Calculated properties

When wurtzite AlN co-doped with Ca (8.33% of cation sites) and Ti (8.33% of cation sites) ((0001) film, εxx = εyy = -3%, single SQS cell (Al40Ca4Ti4N48)) is calculated with PBEsol (remark: not checked against measurements), the open-circuit longitudinal sound velocity along the c axis is 10.23 km s⁻¹.

When a C atom (in CH4GaO; bonded to 3 H and Ga) of the adsorbed product of the step O-GaMe2* + H2O → O-GaMe(OH)* + CH4 (earlier: GaMe3 binds at O-H and loses Me as CH4) on a-InGaZnO4 functionalized with OH at 6.9 groups/nm² (θ = 0.86 nm⁻²) is calculated with PBEsol ΔSCF on r2SCAN+rVV10 geometries (remark: not checked against measurements; one small patch, and a learned potential made the glass; the surface is metastable, as it has a lower form; the product may have lower forms), the C 1s core-level shift relative to C bonded to 3 H and Ga in gas-phase GaMe3 is -0.19 eV.

When perovskite LaLuO3 (stress-free, space group Pnma) is calculated with r2SCAN+rVV10 (remark: not checked against measurements), the avg. bond distance for La is 2.485 Å, the shortest nearest-neighbour bond length at La sites is 2.366 Å, the effective coordination number of La is 5.8, the Δr_max(La) from the ideal site is 0.30 Å, the avg. bond distance for Lu is 2.188 Å and the shortest nearest-neighbour bond length at Lu sites is 2.176 Å.

We ran rev-vdW-DF2//r2SCAN+rVV10 on the reaction Hf* + 4 F* + 3 CH3COOH(g) → Hf vacancy + HfF(CH3COO)3(g) + 3 HF(g) at a top Hf atom (originally bonded to already come out onto the surface, 6.3 Å from its site, and has 6 F) on fluorinated (-111)-oriented slab of monoclinic HfO2 with 18.3 × 10¹⁴ fluorine atoms per cm² (surface: rebuilt, cell area: 1.31 nm²) (remark: r2SCAN+rVV10 missed its lab check on which materials etch; the surface has many rebuilt forms, and lower ones may exist; the surface is metastable, as it has a lower form) and found that its overall ΔE per removed atom is 2.57 eV.

We ran transition-state theory on RPBE on an isolated nickel adatom at a B step on Ni(111) (remark: the same calculation in r2SCAN+rVV10 missed its lab check on barriers) and found that its hop frequency per pathway for crossing the descending step at 25 °C is 26 s⁻¹, its hop frequency per pathway for crossing the descending step at 100 °C is 4200 s⁻¹, its hop frequency per pathway for crossing the descending step at 250 °C is 1.4e+06 s⁻¹ and its hop frequency per pathway for crossing the descending step at 400 °C is 3.3e+07 s⁻¹.

We ran scalar-relativistic r2SCAN on an isolated pair of neutral Ga and Cd atoms (lowest electronic state found, positive if the Cd end is positive) and found that its electric dipole moment μ(r = 2.2 Å) is 0.59 D, its electric dipole moment μ(r = 2.4 Å) is 0.63 D and its electric dipole moment μ(r = 2.6 Å) is 0.64 D.

When gaseous ZnH(OEt)⁻ (doublet, anion of: ethoxohydridozinc) is calculated with ωB97X-D3(BJ) (remark: the ion is at best metastable), the zinc–hydrogen distance (centre to ligand) is 1.628 Å, the Zn–O distance is 1.904 Å and the H–Zn–O angle is 121 degrees.

When SiH3OH(a) → SiH3(a) + OH(a) on the tungsten (110) surface is calculated with harmonic transition-state theory on rev-vdW-DF2 (remark: this method missed its lab check on barriers; it probably has a faster way to split), the log₁₀ of the forward rate constant kf (s⁻¹) at 200 °C is 6.7, the log₁₀ of the forward rate constant kf (s⁻¹) at 300 °C is 7.7, the log₁₀ of the forward rate constant kf (s⁻¹) at 400 °C is 8.4, the log₁₀(k_−1/s⁻¹), reverse step, per site with θ = 1 for each reacting adsorbate, T = 300 °C is 6.7 and the common logarithm of the reaction probability per molecule striking the surface from the gas at 300 °C is 0.0.